Computed values

We ran DD-PBE0 on HSE06 geometries on Si on Hf's site next to Sn on Hf's site in monoclinic HfO2 (P21/c) (charge -1, spin 1/2, about C1 symmetry, nucleus: O with 3 Hf at 2.16 to 2.21 Å, 1 Sn at 2.28 Å and 1 O at 2.48 Å, 2.28 Å from the atom with the most spin) (remark: this charge is never the stable one) and found that its isotropic part of the ¹⁷O hyperfine tensor is -119 MHz, its axial component of the ¹⁷O hyperfine tensor, (A∥ − A_iso)/2 is -17.4 MHz, its quadrupolar coupling constant χ of oxygen-17 is -1.31 MHz and its spin density integrated over the atom's Voronoi cell is 0.123 electrons.

We ran HSE06 on the gallium–nitrogen complex (Ga_Al–N_O) in corundum (Al₂O₃) (charge +2, spin 1/2, about C1 symmetry, nucleus: O with 3 Al at 1.87 to 2.06 Å and 1 Ga at 2.01 Å, 2.54 Å from the atom with the most spin) and found that its isotropic part of the ¹⁷O hyperfine tensor is -7.11 MHz, its axial component of the ¹⁷O hyperfine tensor, (A∥ − A_iso)/2 is -8.61 MHz, its quadrupolar coupling constant χ of oxygen-17 is 2.29 MHz, its EFG asymmetry parameter η is 0.76, its spin density integrated over the atom's Voronoi cell is 0.049 electrons and its local s-channel spin population (PAW-sphere projection) is 0.001 electrons.